When the reaction SiHCl3(g) → SiCl3* + H* (dissociative adsorption) at neighbouring atoms of two dimers in one row (bare Si and bare Si) on otherwise H-passivated Si(001)-2×1 surface (A = 2.36 nm² per surface cell) is calculated with transition-state theory on rev-vdW-DF2//r2SCAN+rVV10 (remark: r2SCAN+rVV10 missed its lab check on barriers), the log10 of the reaction rate per free site in s⁻¹ from the gas at 1 Torr and 600 °C is 4.1, the log10 of the reaction rate per free site in s⁻¹ from the gas at 1 Torr and 800 °C is 3.8 and the log10 of the reaction rate per free site in s⁻¹ from the gas at 1 Torr and 1000 °C is 3.6.